* ordered In₀.₂₅Al₀.₇₅N [Cm, No. 8], at 300 K: r²SCAN lattice thermal conductivity 85 W/(m K), isotopically pure lattice thermal conductivity 86 W/(m K), lattice thermal conductivity in 100 nm grains 30 W/(m K), lattice thermal diffusivity 37 mm²/s, isochoric heat capacity 2.33 MJ/(m³ K), heat capacity weighted anharmonic linewidth percent of frequency 0.30
* NaVO₂F₂ [P2₁, No. 4], hole carriers: HSE06 + spin-orbit coupling Seebeck coefficient at 300 K (doping 1e+18 per cm³) 752 μV/K, Seebeck coefficient at 300 K (doping 1e+19 per cm³) 554 μV/K, Seebeck coefficient at 300 K (doping 1e+20 per cm³) 356 μV/K, Seebeck coefficient at 300 K (doping 1e+21 per cm³) 160 μV/K
* SrH₄P₂O₆ [P1̄, No. 2], n-type carriers: r2SCAN + spin-orbit coupling highest power factor over relaxation time (300 K) 16 ×10¹⁰ W/(m K² s), highest power factor over relaxation time (600 K) 25 ×10¹⁰ W/(m K² s), highest power factor over relaxation time (900 K) 26 ×10¹⁰ W/(m K² s)
* MgMo2O2(PO4)2 [P1]: r2SCAN+U and HSE06 (remark: signs depend on the cell's orientation) piezoelectric strain coefficient (d11) 0.1 pC/N, piezoelectric strain coefficient (d12) 0.2 pC/N, piezoelectric strain coefficient (d13) 1.1 pC/N, piezoelectric strain coefficient (d14) -0.7 pC/N, piezoelectric strain coefficient (d15) 0.7 pC/N, piezoelectric strain coefficient (d16) -2.6 pC/N